Computed values

Crystal  Space group  Case  Theory  Result
Pd₂AuAl₂  P4/mbm  Au-197 Moessbauer spectrometry  DFT (r2SCAN)  ΔE_Q(Au) 1.04 mm/s; electric field gradient (EFG) V_zz at gold nuclei 9.81 ×10²¹ V/m²; Au-site field-gradient asymmetry parameter 0.00
Zr₂Ir₂Au  P4/mbm  Ir-193 Moessbauer spectrometry  DFT (r2SCAN)  ΔE_Q(Ir) 2.08 mm/s; electric field gradient (EFG) V_zz at iridium nuclei 13.4 ×10²¹ V/m²; Ir-site field-gradient asymmetry parameter 0.24
Sr₅IrAu  C2/c  Ir-193 Moessbauer spectrometry  DFT (r2SCAN)  ΔE_Q(Ir) 0.67 mm/s; electric field gradient (EFG) V_zz at iridium nuclei 3.77 ×10²¹ V/m²; Ir-site field-gradient asymmetry parameter 0.96
MgCuAu2  P4/mmm  197Au Mössbauer spectrum  DFT (r2SCAN)  ΔE_Q(Au) -0.60 mm/s; electric field gradient (EFG) V_zz at gold nuclei -5.68 ×10²¹ V/m²; Au-site field-gradient asymmetry parameter 0.00
Ca₅Rh₂Au₂  Cmce  Au-197 Moessbauer spectrometry  DFT (r2SCAN)  ΔE_Q(Au) -0.46 mm/s; electric field gradient (EFG) V_zz at gold nuclei -3.85 ×10²¹ V/m²; Au-site field-gradient asymmetry parameter 0.87
Y₂IrGa₂  C2/m  Ir-193 Moessbauer spectrometry  DFT (r2SCAN)  ΔE_Q(Ir) -3.26 mm/s; electric field gradient (EFG) V_zz at iridium nuclei -20.7 ×10²¹ V/m²; Ir-site field-gradient asymmetry parameter 0.38
BaSr₃Ir  Cmcm  Ir-193 Moessbauer spectrometry  r²SCAN+rVV10  ΔE_Q(Ir) 1.83 mm/s; electric field gradient (EFG) V_zz at iridium nuclei 10.4 ×10²¹ V/m²; Ir-site field-gradient asymmetry parameter 0.95
MgIrGe  Pnma  Ir-193 Moessbauer spectrometry  DFT (r2SCAN)  ΔE_Q(Ir) 1.28 mm/s; electric field gradient (EFG) V_zz at iridium nuclei 7.74 ×10²¹ V/m²; Ir-site field-gradient asymmetry parameter 0.66
Ca₃Au₂Al₄  C2/m  Au-197 Moessbauer spectrometry  DFT (r2SCAN)  ΔE_Q(Au) 2.10 mm/s; electric field gradient (EFG) V_zz at gold nuclei 17.6 ×10²¹ V/m²; Au-site field-gradient asymmetry parameter 0.90
Zr4IrSi  P4/mcc  193Ir Mössbauer spectrum  DFT (r2SCAN)  ΔE_Q(Ir) -4.52 mm/s; electric field gradient (EFG) V_zz at iridium nuclei -29.3 ×10²¹ V/m²; Ir-site field-gradient asymmetry parameter 0.00
TlCeAuSe₃  Cmcm  Au-197 Moessbauer spectrometry  r²SCAN+rVV10  ΔE_Q(Au) -1.22 mm/s; electric field gradient (EFG) V_zz at gold nuclei -11.4 ×10²¹ V/m²; Au-site field-gradient asymmetry parameter 0.16
La₂Rh₄AuSn₃  P4̄m2  Au-197 Moessbauer spectrometry  DFT (r2SCAN)  ΔE_Q(Au) 0.18 mm/s; electric field gradient (EFG) V_zz at gold nuclei 1.73 ×10²¹ V/m²; Au-site field-gradient asymmetry parameter 0.00